DFT results

[DD-PBE0] interstitial H in amorphous Sn-Zn-O with an Sn/Zn atomic ratio of 1/1, 155-atom sample no. 5, Fermi level at the conduction band minimum, against ½H2 (remark: a learned potential made the glass; not checked against measurements; includes a lasting rearrangement of the glass): formation energy of a hydroxyl with two nearby trapped electrons at the most stable site in charge state -1 = -0.14 eV
[DFT (r2SCAN)] baddeleyite-type hafnium oxide, F–Ca defect pair (F(i)–Ca(Hf)), net spin 0 μB at charge -1 and 1 μB at charge -2 (remark: the same atoms are lower as another defect; it has rearranged away from the named sites; one charge is never the lowest (negative U)): total mass-weighted distortion ΔQ (-1/-2) = 4.24 amu^½ Å, maximum atomic displacement between charge states -1 and -2 = 0.52 Å
[r²SCAN ΔSCF on r²SCAN+rVV10 geometries] bare (111)-oriented rhodium surface, Cl atom (bonded to 3 Rh of the surface; one of 2 alike) of reacted GaCl3 (split into ClGa (on Rh) and 2 × Cl (on Rh)), coverage 1.01 per nm² (remark: its lab check passed, but had no case like this; other products may be lower): Cl 2p3/2 binding energy (referenced to the Fermi level, calibrated to one measured line) = 198.61 eV
[DFT (r2SCAN)] Zr at the Ru(0001)/bcc Ta(110) coincidence interface, one solute atom per 0.76 nm², matched at 6:5 surface cells, rotated by 19.5°, Ta strained by 0.2% and -1.8% (remark: this method missed its lab check; an idealized interface, with no sites tried inside the Ta; the conductor would break within itself first): Rice-Wang change in work of separation per solute atom, solute on the Ru fracture surface (negative if embrittling) = -1.12 eV, areal change in interface separation energy caused by the solute, solute left on the Ru surface = -0.24 J/m^2